Relaxed structures from a DFT study of these cases:
- tricarbonyl(1,3-cyclohexadiene)ruthenium adsorbed on a full inhibitor layer of pyridine (bound by pyridine → C5H4N* + ½ H2; 4.7 per nm²) on bare Cu(111)
- the reaction [C5H4N]* + Ru(chd)(CO)3 → [C5H4N]Ru(chd)(CO)2* + CO (Ru(chd)(CO)3 = tricarbonyl(1,3-cyclohexadiene)ruthenium) at a full inhibitor layer of pyridine (bound by pyridine → C5H4N* + ½ H2; 4.7 per nm²) on bare Cu(111)
- the reaction Ru(chd)(CO)3 → Ru(CO)3* + chd* (Ru(chd)(CO)3 = tricarbonyl(1,3-cyclohexadiene)ruthenium) at a full inhibitor layer of pyridine (bound by pyridine → C5H4N* + ½ H2; 4.7 per nm²) on bare Cu(111)
- tricarbonyl(1,3-cyclohexadiene)ruthenium adsorbed on a full inhibitor layer of pyridine (bound by pyridine → C5H4N* + ½ H2; 4.7 per nm²), less one molecule per cell, on bare Cu(111)
- the reaction Ru(chd)(CO)3 → Ru(chd)(CO)2* + CO* (Ru(chd)(CO)3 = tricarbonyl(1,3-cyclohexadiene)ruthenium) at a full inhibitor layer of pyridine (bound by pyridine → C5H4N* + ½ H2; 4.7 per nm²), less one molecule per cell, on bare Cu(111)
- the reaction Ru(chd)(CO)3 → Ru(CO)3* + chd* (Ru(chd)(CO)3 = tricarbonyl(1,3-cyclohexadiene)ruthenium) at a full inhibitor layer of pyridine (bound by pyridine → C5H4N* + ½ H2; 4.7 per nm²), less one molecule per cell, on bare Cu(111)
- the reaction [C5H4N]* + Ru(chd)(CO)3 → [C5H4N]Ru(chd)(CO)2* + CO (Ru(chd)(CO)3 = tricarbonyl(1,3-cyclohexadiene)ruthenium) at a full inhibitor layer of pyridine (bound by pyridine → C5H4N* + ½ H2; 4.7 per nm²), less one molecule per cell, on bare Cu(111)

They can include metastable forms and reference structures, such as a clean host or a free molecule. Learned potentials proposed many of the starting structures, and made any amorphous part.

A slab (C44Cu108H36N7O3Ru), relaxed in r2SCAN+rVV10 with the first 54 atoms held:
199
Lattice="13.0813 0 0 -6.5407 11.3288 0 0 0 30" pbc="T T F"
Cu 2.907 0 6
Cu 7.267 0 6
Cu 11.628 0 6
Cu 0.727 1.259 6
Cu 5.087 1.259 6
Cu 9.448 1.259 6
Cu -1.454 2.518 6
Cu 2.907 2.518 6
Cu 7.267 2.518 6
Cu 0.727 3.776 6
Cu 5.087 3.776 6
Cu 9.448 3.776 6
Cu -1.454 5.035 6
Cu 2.907 5.035 6
Cu 7.267 5.035 6
Cu -3.634 6.294 6
Cu 0.727 6.294 6
Cu 5.087 6.294 6
Cu -1.454 7.553 6
Cu 2.907 7.553 6
Cu 7.267 7.553 6
Cu -3.634 8.811 6
Cu 0.727 8.811 6
Cu 5.087 8.811 6
Cu -5.814 10.07 6
Cu -1.453 10.07 6
Cu 2.907 10.07 6
Cu 1.454 0 8.056
Cu 5.814 0 8.056
Cu 10.174 0 8.056
Cu -0.727 1.259 8.056
Cu 3.634 1.259 8.056
Cu 7.994 1.259 8.056
Cu 1.454 2.518 8.056
Cu 5.814 2.518 8.056
Cu 10.174 2.518 8.056
Cu -0.727 3.776 8.056
Cu 3.634 3.776 8.056
Cu 7.994 3.776 8.056
Cu -2.907 5.035 8.056
Cu 1.454 5.035 8.056
Cu 5.814 5.035 8.056
Cu -0.727 6.294 8.056
Cu 3.634 6.294 8.056
Cu 7.994 6.294 8.056
Cu -2.907 7.553 8.056
Cu 1.454 7.553 8.056
Cu 5.814 7.553 8.056
Cu -5.087 8.811 8.056
Cu -0.727 8.811 8.056
Cu 3.634 8.811 8.056
Cu -2.907 10.07 8.056
Cu 1.454 10.07 8.056
Cu 5.814 10.07 8.056
Cu 2.176 1.249 10.049
Cu 0.003 0.02 10.099
Cu 8.708 0.009 10.141
Cu 6.546 1.237 10.056
Cu 10.899 1.241 10.138
Cu 8.742 2.497 10.106
Cu 2.187 3.763 10.136
Cu 6.526 3.775 10.136
Cu 10.9 3.771 10.051
Cu 0.003 5.01 10.1
Cu 4.362 4.999 10.092
Cu 8.712 5.009 10.136
Cu -2.214 6.304 10.1
Cu 2.162 6.277 10.072
Cu 8.696 7.527 10.051
Cu -0.017 7.561 10.099
Cu 4.377 7.553 10.098
Cu -2.18 8.786 10.12
Cu 2.158 8.807 10.08
Cu 6.529 8.792 10.142
Cu -4.396 10.052 10.076
Cu 4.383 10.061 10.106
Cu -2.165 11.31 10.09
Cu -0.002 2.513 10.157
Cu 4.369 2.49 10.151
Cu 6.519 6.263 10.154
Cu -0.014 10.049 10.155
Cu 7.298 2.475 12.047
Cu -1.478 5.071 12.05
Cu 2.888 7.562 12.043
Cu -3.643 11.273 12.034
Cu 2.937 2.406 12.138
Cu 2.892 5.097 12.129
Cu 0.698 6.312 12.096
Cu -3.703 8.798 12.061
Cu 2.931 10.045 12.076
Cu -5.812 10.108 12.146
Cu 11.694 0.041 12.162
Cu 9.413 1.142 12.229
Cu 5.157 1.205 12.162
Cu 0.8 1.278 12.196
Cu -1.454 2.588 12.151
Cu 5.094 3.657 12.236
Cu 9.515 3.773 12.164
Cu 0.703 3.887 12.223
Cu 7.268 4.904 12.221
Cu 5.028 6.257 12.166
Cu 9.411 6.333 12.153
Cu -1.491 7.491 12.223
Cu 7.267 7.54 12.162
Cu 5.066 8.727 12.22
Cu 0.805 8.832 12.196
Cu -1.567 9.956 12.177
Cu 0.699 11.324 12.21
C 1.814 2.12 13.82
C 10.432 2.93 13.812
C 4.026 5.49 13.797
C 6.077 0.312 13.857
C 8.017 6.85 13.854
C 5.645 10.702 13.927
C -0.692 7.497 13.999
N -1.343 10.607 14.039
N 9.771 1.762 14.093
N 1.205 3.325 14.067
N 4.635 4.294 14.087
N 7.727 5.526 14.072
N 0.44 8.261 14.074
N 5.462 9.355 14.078
H 3.052 7.199 14.643
H 2.769 0.432 14.738
H -1.574 4.565 14.673
H -4.485 8.687 14.794
C 2.291 1.387 14.921
H 7.205 1.817 14.877
C 10.954 3.662 14.891
C 3.545 6.261 14.869
C 6.516 0.992 15.005
H -0.496 1.203 14.978
C 8.396 7.632 14.958
C 12.448 0.133 15.076
H -2.145 6.437 15.171
C -1.216 6.991 15.201
C 1.046 8.51 15.239
H 1.928 9.145 15.192
C -1.799 10.267 15.241
C 9.639 1.319 15.341
C 1.071 3.799 15.306
C 4.785 3.889 15.348
C 7.845 4.981 15.284
H 5.462 7.69 15.285
C 5.566 8.766 15.272
H -2.501 9.441 15.269
H 7.644 3.917 15.356
H 0.614 4.779 15.401
H 9.148 0.359 15.459
H 5.243 2.919 15.486
C 2.131 1.861 16.214
C 10.776 3.236 16.198
C 3.724 5.857 16.182
C 8.472 7.081 16.229
C 6.078 0.623 16.269
C 5.967 10.864 16.327
C 10.105 2.042 16.433
C 1.505 3.086 16.416
C 4.368 4.65 16.43
C 8.206 5.725 16.399
C -0.582 7.223 16.412
C 0.582 7.989 16.436
C 5.804 9.488 16.43
C -1.38 10.913 16.395
H -1.91 3.819 17.024
H 3.365 6.477 16.998
H 6.437 1.151 17.147
H 2.497 1.281 17.056
H -4.34 7.7 17.08
H 12.689 0.141 17.21
H -0.997 6.823 17.334
H 9.976 1.654 17.436
H 1.377 3.503 17.407
H 4.53 4.285 17.437
H 8.273 5.245 17.366
H 1.113 8.196 17.356
H 5.866 8.973 17.381
H -1.765 10.6 17.357
O 2.621 10.229 17.668
C 2.267 10.861 18.554
O 7.526 3.168 18.842
H -0.433 9.31 18.791
C 7.799 2.165 19.324
H 5.397 0.284 19.38
H 1.328 8.345 19.925
C -0.477 9.559 19.852
C -0.449 11.064 20.01
Ru 8.193 0.464 20.103
H -1.439 9.179 20.219
C 0.687 8.904 20.611
C 9.894 1.05 20.751
O 10.922 1.39 21.129
C 6.357 0.306 21.298
H 0.312 8.175 21.34
C 1.522 9.942 21.332
H 5.87 1.202 21.663
H 2.436 9.57 21.783
C 0.878 11.028 22.009
H 7.777 0.111 22.944

A slab (C44Cu108H36N7O3Ru), relaxed in r2SCAN+rVV10 with the first 54 atoms held:
199
Lattice="13.0813 0 0 -6.5407 11.3288 0 0 0 30" pbc="T T F"
Cu 2.907 0 6
Cu 7.267 0 6
Cu 11.628 0 6
Cu 0.727 1.259 6
Cu 5.087 1.259 6
Cu 9.448 1.259 6
Cu -1.454 2.518 6
Cu 2.907 2.518 6
Cu 7.267 2.518 6
Cu 0.727 3.776 6
Cu 5.087 3.776 6
Cu 9.448 3.776 6
Cu -1.454 5.035 6
Cu 2.907 5.035 6
Cu 7.267 5.035 6
Cu -3.634 6.294 6
Cu 0.727 6.294 6
Cu 5.087 6.294 6
Cu -1.454 7.553 6
Cu 2.907 7.553 6
Cu 7.267 7.553 6
Cu -3.634 8.811 6
Cu 0.727 8.811 6
Cu 5.087 8.811 6
Cu -5.814 10.07 6
Cu -1.453 10.07 6
Cu 2.907 10.07 6
Cu 1.454 0 8.056
Cu 5.814 0 8.056
Cu 10.174 0 8.056
Cu -0.727 1.259 8.056
Cu 3.634 1.259 8.056
Cu 7.994 1.259 8.056
Cu 1.454 2.518 8.056
Cu 5.814 2.518 8.056
Cu 10.174 2.518 8.056
Cu -0.727 3.776 8.056
Cu 3.634 3.776 8.056
Cu 7.994 3.776 8.056
Cu -2.907 5.035 8.056
Cu 1.454 5.035 8.056
Cu 5.814 5.035 8.056
Cu -0.727 6.294 8.056
Cu 3.634 6.294 8.056
Cu 7.994 6.294 8.056
Cu -2.907 7.553 8.056
Cu 1.454 7.553 8.056
Cu 5.814 7.553 8.056
Cu -5.087 8.811 8.056
Cu -0.727 8.811 8.056
Cu 3.634 8.811 8.056
Cu -2.907 10.07 8.056
Cu 1.454 10.07 8.056
Cu 5.814 10.07 8.056
Cu 2.176 1.248 10.048
Cu 10.899 3.772 10.05
Cu 0.002 0.02 10.099
Cu 8.708 0.009 10.141
Cu 6.546 1.237 10.055
Cu 10.899 1.24 10.138
Cu 4.367 2.489 10.15
Cu 8.742 2.497 10.105
Cu 2.187 3.762 10.137
Cu 6.525 3.774 10.134
Cu 0.003 5.01 10.1
Cu 4.361 4.999 10.092
Cu 8.712 5.01 10.136
Cu -2.215 6.304 10.102
Cu 2.162 6.277 10.072
Cu 8.697 7.528 10.05
Cu -0.017 7.56 10.099
Cu 4.377 7.553 10.098
Cu -2.178 8.786 10.121
Cu 2.158 8.807 10.08
Cu 6.53 8.791 10.141
Cu -4.396 10.052 10.075
Cu 4.384 10.06 10.106
Cu -2.164 11.31 10.09
Cu -0.002 2.513 10.157
Cu 6.519 6.263 10.153
Cu -0.013 10.049 10.155
Cu 7.298 2.475 12.046
Cu -1.479 5.071 12.05
Cu 2.889 7.562 12.043
Cu -3.643 11.273 12.034
Cu 2.935 2.404 12.139
Cu 2.891 5.097 12.13
Cu 0.698 6.311 12.096
Cu -3.701 8.8 12.059
Cu 2.933 10.044 12.076
Cu -5.811 10.106 12.145
Cu 11.693 0.04 12.163
Cu 9.414 1.142 12.229
Cu 5.157 1.204 12.161
Cu 0.798 1.277 12.195
Cu -1.455 2.589 12.15
Cu 5.09 3.655 12.233
Cu 9.513 3.774 12.161
Cu 0.703 3.887 12.225
Cu 7.262 4.903 12.22
Cu 5.028 6.257 12.164
Cu 9.409 6.336 12.159
Cu -1.491 7.492 12.226
Cu 7.27 7.538 12.162
Cu 5.07 8.726 12.219
Cu 0.806 8.833 12.194
Cu -1.565 9.957 12.181
Cu 0.701 11.325 12.209
C 1.814 2.117 13.821
C 10.43 2.935 13.809
C 4.042 5.498 13.796
C 8.037 6.833 13.849
C 6.08 0.317 13.856
C 5.638 10.701 13.929
C -0.689 7.5 14.001
N -1.337 10.61 14.043
N 9.772 1.765 14.09
N 1.203 3.321 14.07
N 4.621 4.286 14.081
N 7.711 5.518 14.074
N 0.444 8.261 14.071
N 5.47 9.352 14.076
H 3.092 7.218 14.649
H 2.76 0.422 14.737
H -1.589 4.578 14.667
H -4.434 8.663 14.781
C 2.279 1.376 14.922
H 7.206 1.829 14.869
C 10.941 3.674 14.887
C 3.562 6.267 14.871
C 6.522 1.001 15.001
H -0.521 1.204 14.983
C 8.42 7.615 14.951
C 12.434 0.132 15.08
H -2.139 6.443 15.18
C -1.208 6.994 15.206
C 1.057 8.509 15.233
H 1.94 9.142 15.181
C -1.786 10.271 15.249
C 9.634 1.328 15.34
C 1.055 3.785 15.311
C 4.74 3.862 15.339
C 7.799 4.981 15.291
H 5.495 7.683 15.279
C 5.586 8.761 15.269
H -2.485 9.444 15.282
H 7.568 3.924 15.37
H 0.597 4.765 15.407
H 9.147 0.365 15.459
H 5.171 2.878 15.471
C 2.105 1.84 16.216
C 10.757 3.254 16.195
C 3.715 5.845 16.182
C 8.468 7.072 16.227
C 6.091 0.633 16.268
C 5.962 10.861 16.328
C 10.09 2.057 16.431
C 1.476 3.063 16.42
C 4.327 4.62 16.424
C 8.166 5.726 16.405
C -0.566 7.223 16.413
C 0.599 7.986 16.431
C 5.817 9.482 16.428
C -1.363 10.921 16.399
H -1.938 3.844 17.021
H 3.36 6.464 17
H 6.453 1.163 17.144
H 2.461 1.254 17.058
H -4.339 7.691 17.076
H 12.678 0.137 17.213
H -0.976 6.822 17.337
H 1.136 8.19 17.349
H 9.957 1.674 17.435
H 1.335 3.473 17.413
H 4.463 4.238 17.429
H 8.208 5.252 17.377
H 5.889 8.965 17.378
H -1.743 10.607 17.364
O 2.635 10.233 17.633
C 2.293 10.854 18.532
H -0.392 9.295 18.782
O 7.535 3.158 18.891
H 5.432 0.259 19.41
C 7.828 2.15 19.352
C -0.43 9.531 19.847
H 1.368 8.306 19.9
C -0.404 11.034 20.023
Ru 8.236 0.437 20.099
H -1.389 9.144 20.214
C 0.738 8.868 20.593
C 9.943 1.013 20.743
O 10.974 1.329 21.131
C 6.416 0.26 21.315
H 0.366 8.142 21.325
C 1.585 9.901 21.307
H 5.931 1.149 21.7
H 2.507 9.526 21.741
C 0.948 10.977 22.006
H 7.86 0.05 22.941

A slab (C44Cu108H36N7O3Ru), relaxed in r2SCAN+rVV10 with the first 54 atoms held:
199
Lattice="13.0813 0 0 -6.5407 11.3288 0 0 0 30" pbc="T T F"
Cu 2.907 0 6
Cu 7.267 0 6
Cu 11.628 0 6
Cu 0.727 1.259 6
Cu 5.087 1.259 6
Cu 9.448 1.259 6
Cu -1.454 2.518 6
Cu 2.907 2.518 6
Cu 7.267 2.518 6
Cu 0.727 3.776 6
Cu 5.087 3.776 6
Cu 9.448 3.776 6
Cu -1.454 5.035 6
Cu 2.907 5.035 6
Cu 7.267 5.035 6
Cu -3.634 6.294 6
Cu 0.727 6.294 6
Cu 5.087 6.294 6
Cu -1.454 7.553 6
Cu 2.907 7.553 6
Cu 7.267 7.553 6
Cu -3.634 8.811 6
Cu 0.727 8.811 6
Cu 5.087 8.811 6
Cu -5.814 10.07 6
Cu -1.453 10.07 6
Cu 2.907 10.07 6
Cu 1.454 0 8.056
Cu 5.814 0 8.056
Cu 10.174 0 8.056
Cu -0.727 1.259 8.056
Cu 3.634 1.259 8.056
Cu 7.994 1.259 8.056
Cu 1.454 2.518 8.056
Cu 5.814 2.518 8.056
Cu 10.174 2.518 8.056
Cu -0.727 3.776 8.056
Cu 3.634 3.776 8.056
Cu 7.994 3.776 8.056
Cu -2.907 5.035 8.056
Cu 1.454 5.035 8.056
Cu 5.814 5.035 8.056
Cu -0.727 6.294 8.056
Cu 3.634 6.294 8.056
Cu 7.994 6.294 8.056
Cu -2.907 7.553 8.056
Cu 1.454 7.553 8.056
Cu 5.814 7.553 8.056
Cu -5.087 8.811 8.056
Cu -0.727 8.811 8.056
Cu 3.634 8.811 8.056
Cu -2.907 10.07 8.056
Cu 1.454 10.07 8.056
Cu 5.814 10.07 8.056
Cu 8.705 7.529 10.046
Cu 8.701 0.014 10.148
Cu 6.525 1.239 10.052
Cu 2.183 1.254 10.099
Cu -0.016 2.495 10.105
Cu 8.743 2.496 10.109
Cu 2.199 3.773 10.086
Cu 6.519 3.772 10.129
Cu 10.9 3.765 10.054
Cu -0.011 5.04 10.065
Cu 4.359 5.003 10.094
Cu 8.717 5.007 10.131
Cu -2.205 6.299 10.107
Cu 2.15 6.282 10.083
Cu 4.378 7.546 10.086
Cu -0.002 7.562 10.108
Cu -2.17 8.785 10.126
Cu 2.166 8.816 10.068
Cu 6.55 8.782 10.131
Cu -4.371 10.076 10.104
Cu -0.022 10.059 10.141
Cu 4.385 10.05 10.104
Cu -2.206 11.305 10.144
Cu 6.529 11.321 10.09
Cu 10.891 1.227 10.156
Cu 4.357 2.494 10.166
Cu 6.525 6.26 10.158
Cu 7.297 2.481 12.038
Cu 2.892 7.571 12.026
Cu -3.673 8.789 12.05
Cu 0.687 1.267 12.114
Cu 2.879 2.589 12.134
Cu 0.716 3.817 12.053
Cu -1.456 5.036 12.061
Cu 2.87 5.11 12.144
Cu 2.938 10.062 12.075
Cu 7.261 10.073 12.12
Cu 7.224 0.011 12.195
Cu 5.136 1.228 12.161
Cu -1.43 2.57 12.162
Cu 5.122 3.685 12.249
Cu 9.536 3.757 12.167
Cu 7.283 4.902 12.206
Cu 5.026 6.25 12.155
Cu -3.63 6.323 12.151
Cu 0.675 6.267 12.173
Cu -1.449 7.482 12.229
Cu 7.305 7.518 12.174
Cu 5.095 8.697 12.182
Cu 0.821 8.856 12.153
Cu -1.558 9.95 12.189
Cu -3.708 11.315 12.236
Cu 5.112 11.322 12.206
Cu 9.392 1.165 12.261
C 6.005 0.355 13.83
C 4.028 5.505 13.797
C 8.159 6.761 13.821
C 10.621 2.849 13.855
C -0.456 7.378 13.938
C 2.345 0.762 13.98
N 2.304 2.13 13.966
N 0.575 8.273 14.028
C 5.45 10.607 13.985
N 9.754 1.823 14.124
N 4.682 4.34 14.115
N 7.758 5.47 14.064
N 5.458 9.242 14.054
N -1.277 10.556 14.059
H 2.989 7.197 14.602
H -1.115 4.263 14.738
H -4.08 8.514 14.703
H 7.023 1.977 14.768
C 6.427 1.09 14.946
C -1.863 3.508 14.945
H 1.944 3.927 14.909
C 3.504 6.278 14.85
C 8.675 7.5 14.899
H 12.18 1.069 15.146
C 2.011 2.853 15.053
H -1.776 6.145 15.099
C -0.925 6.813 15.139
H 1.939 9.331 15.148
C 2.131 0.135 15.214
H 5.692 7.515 15.152
C 1.134 8.601 15.196
C 5.623 8.594 15.211
C 5.579 11.318 15.183
C 7.893 4.918 15.27
C -1.605 10.173 15.287
H -4.429 10.383 15.263
C 9.482 1.458 15.379
H 7.61 3.876 15.357
C 4.822 3.967 15.387
H -2.18 9.257 15.365
H 8.844 0.59 15.494
H 5.305 3.015 15.554
C 6.1 0.692 16.237
C 3.665 5.899 16.173
C 8.774 6.946 16.166
C 1.826 2.258 16.289
C 10.886 3.18 16.251
C 1.917 0.875 16.368
C 8.385 5.624 16.357
C -0.345 7.135 16.356
C 0.71 8.045 16.391
C 5.687 9.266 16.421
C 5.645 10.655 16.399
C -1.209 10.879 16.416
C 9.992 2.137 16.477
C 4.347 4.72 16.45
H 3.267 6.517 16.972
H -3.909 7.53 16.99
H 6.439 1.27 17.092
H -1.747 3.714 17.082
H 1.621 2.871 17.158
H 1.784 0.369 17.318
H 8.474 5.131 17.318
H -0.722 6.694 17.274
H 1.181 8.337 17.322
H 5.781 8.706 17.344
H 5.701 11.224 17.323
H -1.499 10.532 17.399
H 9.727 1.818 17.478
H 4.495 4.371 17.464
O -3.944 9.778 18.814
O 6.092 6.409 18.911
O -2.354 5.402 19.155
C 7.056 6.733 19.436
C -4.164 8.815 19.395
C -3.165 6.101 19.566
Ru 8.632 7.223 20.416
H 7.522 5.036 21.949
H -2.413 8.621 21.917
C 8.236 5.838 22.109
C -3.114 7.81 22.09
H 9.942 4.556 22.24
H -1.618 6.29 22.232
C 7.683 7.13 22.391
C -4.465 8.194 22.382
H 6.62 7.313 22.491
H -4.784 9.225 22.476
C 9.538 5.425 22.763
C -2.531 6.581 22.755
H 9.336 5.099 23.79
H -2.23 6.835 23.779

A slab (C39Cu108H32N6O3Ru), relaxed in r2SCAN+rVV10 with the first 54 atoms held:
189
Lattice="13.0813 0 0 -6.5407 11.3288 0 0 0 27.5" pbc="T T F"
Cu 2.907 0 6
Cu 7.267 0 6
Cu 11.628 0 6
Cu 0.727 1.259 6
Cu 5.087 1.259 6
Cu 9.448 1.259 6
Cu -1.454 2.518 6
Cu 2.907 2.518 6
Cu 7.267 2.518 6
Cu 0.727 3.776 6
Cu 5.087 3.776 6
Cu 9.448 3.776 6
Cu -1.454 5.035 6
Cu 2.907 5.035 6
Cu 7.267 5.035 6
Cu -3.634 6.294 6
Cu 0.727 6.294 6
Cu 5.087 6.294 6
Cu -1.454 7.553 6
Cu 2.907 7.553 6
Cu 7.267 7.553 6
Cu -3.634 8.811 6
Cu 0.727 8.811 6
Cu 5.087 8.811 6
Cu -5.814 10.07 6
Cu -1.453 10.07 6
Cu 2.907 10.07 6
Cu 1.454 0 8.055
Cu 5.814 0 8.055
Cu 10.174 0 8.055
Cu -0.727 1.259 8.055
Cu 3.634 1.259 8.055
Cu 7.994 1.259 8.055
Cu 1.454 2.518 8.055
Cu 5.814 2.518 8.055
Cu 10.174 2.518 8.055
Cu -0.727 3.776 8.055
Cu 3.634 3.776 8.055
Cu 7.994 3.776 8.055
Cu -2.907 5.035 8.055
Cu 1.454 5.035 8.055
Cu 5.814 5.035 8.055
Cu -0.727 6.294 8.055
Cu 3.634 6.294 8.055
Cu 7.994 6.294 8.055
Cu -2.907 7.553 8.055
Cu 1.454 7.553 8.055
Cu 5.814 7.553 8.055
Cu -5.087 8.811 8.055
Cu -0.727 8.811 8.055
Cu 3.634 8.811 8.055
Cu -2.907 10.07 8.055
Cu 1.454 10.07 8.055
Cu 5.814 10.07 8.055
Cu 2.174 1.246 10.049
Cu 8.695 7.531 10.048
Cu -0.003 0.015 10.098
Cu 8.718 0.015 10.144
Cu 6.55 1.243 10.058
Cu 10.904 1.25 10.149
Cu 8.746 2.504 10.104
Cu -2.179 3.774 10.058
Cu 6.523 3.776 10.136
Cu 0.009 5.002 10.111
Cu 4.357 4.997 10.097
Cu 8.702 5.022 10.142
Cu -2.223 6.286 10.091
Cu 2.173 6.272 10.069
Cu -0.012 7.542 10.064
Cu 4.365 7.551 10.113
Cu -2.18 8.808 10.097
Cu 2.176 8.807 10.067
Cu 6.522 8.79 10.141
Cu -4.4 10.052 10.076
Cu -0.016 10.066 10.115
Cu 4.376 10.064 10.119
Cu -2.162 11.311 10.103
Cu -0.005 2.512 10.169
Cu 4.369 2.483 10.151
Cu 2.184 3.759 10.15
Cu 6.512 6.27 10.159
Cu 7.301 2.477 12.044
Cu -3.628 11.262 12.043
Cu 2.94 2.387 12.14
Cu 9.501 3.805 12.142
Cu -1.468 5.105 12.083
Cu 2.874 5.104 12.136
Cu 0.693 6.335 12.114
Cu -1.455 7.52 12.108
Cu 2.841 7.575 12.081
Cu -3.676 8.812 12.056
Cu 0.723 8.782 12.094
Cu 2.886 10.021 12.093
Cu -5.806 10.097 12.142
Cu 11.685 0.036 12.171
Cu 9.429 1.148 12.238
Cu 5.17 1.174 12.182
Cu 0.793 1.259 12.184
Cu -1.464 2.618 12.178
Cu 5.085 3.639 12.228
Cu 7.24 4.917 12.221
Cu 5.008 6.26 12.171
Cu -3.635 6.368 12.183
Cu 7.294 7.54 12.165
Cu 5.066 8.72 12.216
Cu -1.524 9.924 12.212
Cu 0.718 11.305 12.192
Cu 0.693 3.889 12.25
C 1.859 2.072 13.818
C 10.329 3.066 13.831
C 4.04 5.501 13.804
C 8.146 6.798 13.836
C 6.129 0.267 13.857
C 5.61 10.682 13.935
N 9.782 1.832 14.079
N 1.163 3.228 14.074
N 4.56 4.256 14.057
N 7.661 5.537 14.078
N 5.479 9.327 14.068
N -1.168 10.475 14.083
H 2.865 0.403 14.725
H -1.957 4.838 14.747
H 3.129 7.226 14.698
H 7.125 1.903 14.815
H -4.158 8.574 14.753
C 2.31 1.316 14.915
C 10.71 3.851 14.933
C 3.561 6.25 14.895
C 8.57 7.564 14.937
C 6.525 1.016 14.979
H -0.586 1.182 15.007
C 12.388 0.107 15.093
C 9.635 1.371 15.32
C 0.904 3.622 15.321
C 4.596 3.762 15.296
C 7.618 5.037 15.312
H 5.552 7.643 15.25
C 5.612 8.725 15.253
C -1.532 10.103 15.308
H 9.225 0.372 15.409
H 4.962 2.749 15.394
H 7.253 4.02 15.406
H 0.354 4.551 15.418
H -2.132 9.199 15.37
O 2.001 9.377 15.504
C 2.04 1.719 16.214
C 10.53 3.387 16.229
C 3.67 5.769 16.191
C 8.498 7.057 16.227
C 6.151 0.64 16.261
C 5.923 10.824 16.335
C 9.984 2.125 16.433
C 1.314 2.887 16.425
C 4.192 4.497 16.398
C 8.016 5.767 16.423
C 5.814 9.44 16.422
C -1.17 10.829 16.435
C 1.749 9.092 16.582
H 0.946 6.15 16.89
H 3.34 6.375 17.027
H -1.043 7.675 16.973
H 2.388 1.127 17.054
H 6.461 1.23 17.118
H -2.272 4.01 17.075
H -4.278 7.664 17.074
H 12.62 0.094 17.227
H 9.838 1.72 17.428
H 1.082 3.238 17.423
H 4.268 4.068 17.39
H 7.952 5.326 17.41
H 5.898 8.915 17.366
H -1.486 10.505 17.418
C 0.644 6.537 17.859
C -0.48 7.427 17.866
Ru 1.311 8.593 18.386
H 0.153 4.756 18.939
H 1.854 5.174 18.977
C 0.849 5.6 19.03
C 3.047 8.117 19.01
C 1.314 10.416 18.951
C -0.706 8.085 19.097
H -1.461 8.857 19.194
O 7.86 0.183 19.297
O 4.056 7.773 19.435
C 0.226 7.768 20.14
C 0.631 6.326 20.366
H -0.145 5.823 20.956
H 1.539 6.3 20.972
H 0.17 8.379 21.035
